Calculated properties

Formula; Symmetry; System; Theory; Remark; Result
Y3Ni4Ge4; Immm; -; OFR2; doubtful: it includes the strain energy of another functional's geometry; E_form -0.76 eV/atom
CdSc2Zr; P4/mmm; +2.25% biaxial strain in the (001) plane, other dimensions held; r2SCAN; -; "DOS near E_F (about ±0.2 eV) 0.953 states/eV per atom; Fermi velocity averaged over the Fermi surface 2.434 10⁵ m/s; elastic strain energy 9.903 meV per atom; mean in-plane normal stress in the tension-positive convention 3.264 GPa"
CCl3F3Ge; C2/m; +1% uniaxial strain along [100]; HSE06+D3; -; largest F–ligand distance in the first coordination shell 1.345 angstrom
C12H12Br2Cl2AgN2; P-1; -; HSE06+D3(BJ); -; volume 12.3 A^3/atom